{"formula": "BeHgCuS3", "sg": "Imm2", "xc": "rSCAN", "remark": "doubtful: it includes the strain energy of another functional's geometry", "heat of formation [eV atom⁻¹]": -0.50}
{"formula": "TaPt2Se3Te3", "sg": "Cm", "xc": "optB88-vdW", "remark": "doubtful: it includes the strain energy of another functional's geometry", "heat of formation [eV atom⁻¹]": -0.30}
{"formula": "MgAl2TiO6", "sg": "P-3m1", "xc": "r2SCAN meta-GGA", "heat of formation [eV atom⁻¹]": -3.16}
{"formula": "Li2CdSiS2Te2", "sg": "C2", "xc": "PET-OMat-S (machine-learned potential)", "heat of formation [eV atom⁻¹]": -0.75}
{"formula": "BaBi2Sc2O7", "sg": "R32", "xc": "LAK", "remark": "doubtful: it includes the strain energy of another functional's geometry", "heat of formation [eV atom⁻¹]": -2.55}
{"formula": "ordered Mg0.5Zn0.5S", "sg": "P3m1", "xc": "AM05", "heat of formation [eV atom⁻¹]": -1.02}
{"formula": "Hf2Al", "sg": "I4/mmm", "xc": "rSCAN", "remark": "doubtful: it includes the strain energy of another functional's geometry", "heat of formation [eV atom⁻¹]": -0.28}
{"formula": "Ag2CdGeS3Te", "sg": "P1", "xc": "HSE06 hybrid DFT", "heat of formation [eV atom⁻¹]": -0.36}
{"formula": "Co3Cu", "sg": "Pmmn", "xc": "DFT (PBEsol)", "heat of formation [eV atom⁻¹]": 0.11}
{"formula": "Sr2CoO3Cl", "sg": "P4/nmm", "case": "FM", "xc": "r2SCAN+rVV10", "remark": "doubtful: the run may have ended in a false, metastable or unconverged electronic or spin state", "heat of formation [eV atom⁻¹]": -2.46}
{"formula": "MoPt2Se3Te3", "sg": "P3m1", "xc": "r2SCAN meta-GGA", "remark": "doubtful: it includes the strain energy of another functional's geometry", "heat of formation [eV atom⁻¹]": -0.30}
{"formula": "NiTa2F12", "sg": "P-1", "xc": "r2SCAN meta-GGA", "remark": "doubtful: it includes the strain energy of another functional's geometry", "heat of formation [eV atom⁻¹]": -3.25}